First-principles data

Formula & Symmetry & Case & Functional & Remark & Result \\
\hline
zinc blende gallium antimonide & F-43m, cubic & substitutional vanadium on the Ga site, total spin moment of 2 μB in the 0 charge state and 3 μB in the -1 charge state & DFT-r2SCAN & one charge would lose its carrier to a band; such values missed their lab check & E(q = 0, Req of q = -1) − E(q = 0, Req of q = 0) 0.11 eV; Huang–Rhys factor S for relaxation in charge state 0 from the geometry of charge state -1 13; ħΩ (charge 0, 0/-1 configuration coordinate) 9 meV; E(q = -1, Req of q = 0) − E(q = -1, Req of q = -1) 0.11 eV; Huang–Rhys factor S for relaxation in charge state -1 from the geometry of charge state 0 12; ħΩ (charge -1, 0/-1 configuration coordinate) 9 meV \\
beta-gallium oxide & - & Zr-vacancy pair (Zr(Ga)–Va(O)), 6 O around the Ga site (mean 2.00 Å) and 3 Ga around the O site (mean 1.87 Å), M = 0 μ_B for charge +1, 1 μ_B for charge 0 & DD-r²SCAN & the pair isn't bound at some charges; from an extrapolated curve; such values missed their lab check & E(q = 0, Req of q = +1) − E(q = 0, Req of q = 0) 1.45 eV; Huang–Rhys factor S for relaxation in charge state 0 from the geometry of charge state +1 48 \\
bixbyite indium oxide & Ia-3, cubic & Sn-vacancy pair (Sn(In)–Va(In)), 6-fold O-coordinated In site (mean distance 2.18 Å) and 6-fold O-coordinated In site (mean distance 2.19 Å), total magnetic moment 2 μB for q = +2 and 1 μB for q = +1 & DD-r²SCAN & - & trap level Et − Ev (2+/+) 1.16 eV; trap depth Ec − Et (2+/+) 2.36 eV \\
nitrogen-vacancy–chlorine complex near the interface of Si3N4-capped polar Al0.25Ga0.75N & - & 1.2 Å into amorphous Si3N4 from interface 1 (metal-polar Al0.25Ga0.75N(0001)/Si3N4) & DFT-HSE06 & one site in one model; a metastable level; includes a wider rearrangement of the stack; this method missed its lab check & (+1/0) charge transition level above the VBM of Al0.25Ga0.75N 2.68 eV \\
m-zirconia & - & Ca-Ta pair (Ca(Zr)–Ta(Zr)), charge 0, spin 1/2, about C1 symmetry, nucleus: O with 2 Zr at 2.01 Å and 1 Ca at 2.31 Å, 2.89 Å from the atom with the most spin & DFT-HSE06 & this charge is never the stable one & spin-up minus spin-down p occupation in the atom's PAW sphere 0.019 electrons \\
reaction Rh(C2H4)2(acac)(g) + 43/6 O3(g) → Rh(s) + 7 CO2(g) + 2 CO(g) + 15/2 H2O(g) & - & acac: acetylacetonate & r²SCAN+rVV10//rev-vdW-DF2 & this method missed its lab check, putting depositions too far uphill & ΔE_elec of reaction -55.07 eV; free energy of reaction, ΔGr, at 200 °C and a partial pressure of 1 bar for each gas -60.61 eV; free energy of reaction, ΔGr, at 300 °C and a partial pressure of 1 bar for each gas -61.79 eV; free energy of reaction, ΔGr, at 400 °C and a partial pressure of 1 bar for each gas -62.95 eV \\
hexagonal lanthanum oxide & - & Al-N pair (Al(La)–N(O)), charge +2, spin 1/2, on the O site with 4 La at a mean 2.39 Å, about C1 symmetry, nucleus: O with 1 N at 1.37 Å and 5 La at 2.70 to 3.11 Å, 1.37 Å from the atom with the most spin & r²SCAN on HSE06 geometries & in a test radical the isotropic part was over 25% off the all-electron value & ¹⁷O isotropic hyperfine coupling constant -40.1 MHz; ¹⁷O dipolar hyperfine coupling T (A∥ = a_iso + 2T) -42.5 MHz \\
aq. H2O2 oxidation of Cd(OH)(H2O)2-SeH (Cd-Se bond, CdSe cluster model) & - & 3 extra explicit H2O, [etchant] = 1 M, multistep oxidation pathway & r²SCAN-D4/SMD//B3LYP-D4 & this method missed its lab check; includes the metal's uptake of water; the metal may hold too few waters & relative Gibbs energy of the pre-reactive complex (25 °C, separated reactants as zero) -18.9 kJ mol⁻¹; free energy of activation from the separated reactants to the first transition state at 25 °C (Cd–O bond formation with 2 hydrogen transfers) -4.4 kJ mol⁻¹; ΔG of the intermediate vs. separated reactants (bond intact, new ligand other than H2O on the metal, 25 °C) -16.4 kJ mol⁻¹; ΔG(isolated reactants → TS2) at 25 °C (Se-O formation, Cd-Se and O-O cleavage and H transfer in TS2) 41.0 kJ mol⁻¹; free energy of the product complex with respect to the isolated reactants at 25 °C -151.2 kJ mol⁻¹ \\
2H-aluminum nitride & - & Hf-vacancy pair (Hf(Al)–Va(Al)), charge -2, atom: N with 2 Al at 1.80 Å and 1 Hf at 1.93 Å, 1.9 Å from the defect & HSE06 ΔSCF on r²SCAN geometries & such values missed their lab check & N 1s binding energy shift with respect to the pristine bulk -2.10 eV \\
an O vacancy near the interface of HfO2/SiO2 on Si(110) & - & 0.2 Å into the amorphous SiO2 from interface 1, the upper (110) face of Si against SiO2, at a site bonded to 2 Si & DFT-HSE06 & one site in one model; one charge is only metastable; not converged with the cell's size; this method missed its lab check; includes rebonding & ΔQ (+2/0) 16.8 amu^½ Å \\
Si_Ga point defect close to the interface of amorphous Al2O3 on amorphous InGa3Zn2O8 & - & 0.3 Å from interface 1 in a-InGa3Zn2O8, coordinated by 4 O & HISS & one site in one model; shallow levels aren't counted & Fermi-level-independent charge state in the band gap of amorphous InGa3Zn2O8 1 e \\
EtSH adsorbed on α-cristobalite SiO2(101) with 4.9 OCH3 per nm² & - & coverage 0.61 per nm², reacted: split into C3H8S (with CH3 from the surface, unbound) and H (on O), 1 S-H bond opened & RPBE-D3//r²SCAN+rVV10 & not checked against measurements; other products may be lower & reactive adsorption energy relative to the gas-phase molecule (negative = exothermic) -1.08 eV \\